Simulation summary

ωB97M-V//r2SCAN+rVV10 run on GaCl on the hydroxylated (0001) face of alpha-phase Al2O3 bearing 15.3 bridging OH nm⁻², associative (non-dissociative) adsorption at 0.73 nm⁻² (remark: not checked against measurements; partly dissociated, with a bond stretched by over 18%) finished: adsorption energy (negative if bound) = -1.09 eV
RPBE-D3//r2SCAN+rVV10 run on Si(100)-(2×1) with one OH and one H on each dimer (OH all on the same side of the row) and adsorbed SnCl4, associative (non-dissociative) adsorption at 0.85 nm⁻² (remark: not checked against measurements; at best metastable, as a reacted form is lower in r2SCAN+rVV10) finished: adsorption energy (negative if bound) = -0.54 eV
vdW-DF2 run on trimethylaluminium on clean NiAl(110), associative (non-dissociative) adsorption at 1.08 nm⁻² (remark: the same calculation in r2SCAN+rVV10 missed its lab check; counts from the monomer, though the vapour can be largely dimers) finished: adsorption energy (negative if bound) = -0.45 eV
HSE06-D3//r2SCAN+rVV10 run on Hf(OMe)4 adsorbed on β-Si3N4(0001) with 6.0 F and 6.0 NH per nm², coverage 0.67 per nm², intact (remark: not checked against measurements; counts from the monomer, though the vapour can be largely dimers; at best metastable, as a reacted form is lower in r2SCAN+rVV10) finished: adsorption energy (negative if bound) = -0.88 eV
r2SCAN+rVV10 run on GeH4/α-cristobalite SiO2(101), single-silanol density 4.9 nm⁻², associative (non-dissociative) adsorption at 0.61 nm⁻² (remark: this method missed its lab check) finished: adsorption energy (negative if bound) = -0.22 eV
rev-vdW-DF2//r2SCAN+rVV10 run on NO/a-HfO2 with 6.7 surface OH groups per nm², associative (non-dissociative) adsorption at 0.84 nm⁻² (remark: not checked against measurements; one small patch, and a learned potential made the glass) finished: adsorption energy (negative if bound) = -0.37 eV
rev-vdW-DF2 run on TiN(111) with a full layer of O in place of the next N layer, with adsorbed MoO2Cl2, associative (non-dissociative) adsorption at 1.08 nm⁻² (remark: not checked against measurements; an idealized termination; a bond of the surface opens) finished: adsorption energy (negative if bound) = -0.83 eV
r2SCAN+rVV10//rev-vdW-DF2 run on CH2C(NH2)NH2/NiSi(111) with mixed Ni/Si termination (remark: the same calculation in rev-vdW-DF2 missed its lab check) finished: adsorption energy (negative if bound) = -2.58 eV, formation energy (against CH4(g), NH3(g) and H2(g)) = 1.01 eV
r2SCAN+rVV10//rev-vdW-DF2 run on Al(CH3)F2 adsorbate on Mo(111) (remark: the same calculation in rev-vdW-DF2 missed its lab check) finished: adsorption energy (negative if bound) = -3.60 eV, formation energy (against Al(s), CH4(g), HF(g) and H2(g)) = -5.63 eV
rev-vdW-DF2 run on HBr on clean Ru(0001), associative (non-dissociative) adsorption at 0.99 nm⁻² (remark: the same calculation in r2SCAN+rVV10 missed its lab check; at best metastable, as a reacted form is lower in r2SCAN+rVV10) finished: adsorption energy (negative if bound) = -0.49 eV
r2SCAN+rVV10 run on SiMe3(NMe2) adsorbed on Ir(111), with a quarter layer of O in fcc hollows (2×2), associative (non-dissociative) adsorption at 0.98 nm⁻² (remark: not checked against measurements; at best metastable, as a reacted form is lower in r2SCAN+rVV10) finished: adsorption energy (negative if bound) = -1.37 eV
ωB97M-V//r2SCAN+rVV10 run on H2O on a GaN(0001) slab with 75% as many Cl as top Ga atoms, associative (non-dissociative) adsorption at 0.95 nm⁻² (remark: not checked against measurements; distant slab atoms move, so it may depend on the cell's size; the slab has an unscreened polarization field) finished: adsorption energy (negative if bound) = -1.01 eV
HSE06-D3//r2SCAN+rVV10 run on SiH3(NMe2) adsorbed on bare bixbyite In2O3(111), coverage 0.56 per nm², intact (remark: not checked against measurements; partly dissociated, with a bond stretched by over 18%; at best metastable, as a reacted form is lower in r2SCAN+rVV10) finished: adsorption energy (negative if bound) = -1.68 eV
r2SCAN+rVV10 in VASP run on SiMe3(OMe) adsorbed on bare α-MoO3(010), coverage 0.77 per nm², intact (remark: not checked against measurements; at best metastable, as a reacted form is lower in r2SCAN+rVV10) finished: adsorption energy (negative if bound) = -0.36 eV
vdW-DF2 run on PF5 on clean Cu(111), associative (non-dissociative) adsorption at 1.14 nm⁻² (remark: the same calculation in r2SCAN+rVV10 missed its lab check) finished: adsorption energy (negative if bound) = -0.21 eV
RPA+rSE@PBEsol//r2SCAN+rVV10 run on H2O adsorption on clean P4_2/mnm TiO2(110), associative (non-dissociative) adsorption at 0.87 nm⁻² (remark: this method missed its lab check; depends on the slab's thickness) finished: adsorption energy (negative if bound) = -1.21 eV
RPBE run on PH3 on clean Al(111), associative (non-dissociative) adsorption at 0.91 nm⁻² (remark: the same calculation in r2SCAN+rVV10 missed its lab check) finished: adsorption energy (negative if bound) = -0.07 eV
RPBE//rev-vdW-DF2 run on PF3 adsorbed on the Si-terminated CoSi2(111) surface (remark: the same calculation in rev-vdW-DF2 missed its lab check) finished: adsorption energy (negative if bound) = -0.65 eV, formation energy (against HF(g), PH3(g) and H2(g)) = -1.66 eV